HSE06 hybrid DFT run on 4H-carborundum (P63mc), vacant Si site (Va_{Si}), 4H polytype, charge -3, spin 1/2, on the quasi-cubic site of Si, about Cs symmetry, nucleus: C with 4 Si at 1.88 to 1.91 Å, 2.91 Å from the atom with the most spin, mean of 2 alike finished: smallest-magnitude principal value of the ¹³C hyperfine tensor = 12.0 MHz, ¹³C hyperfine principal value A2 (intermediate in magnitude) = 12.1 MHz, largest-magnitude principal component of the carbon-13 HFC tensor = 25.4 MHz, core contribution to A_iso(¹³C) = -4.48 MHz
HSE06 hybrid DFT run on carbon (Fd-3m), vacancy–H complex (Va_{C}–H_{i}), charge 0, spin 3/2, about C3v symmetry, nucleus: C with 4 C at 1.49 to 1.55 Å, 1.49 Å from the atom with the most spin, mean of 3 alike (remark: a state with opposed spins is lower; not HSE06's ground state) finished: smallest-magnitude principal value of the ¹³C hyperfine tensor = -5.40 MHz, ¹³C hyperfine principal value A2 (intermediate in magnitude) = -8.12 MHz, largest-magnitude principal component of the carbon-13 HFC tensor = -8.67 MHz, core contribution to A_iso(¹³C) = 0.40 MHz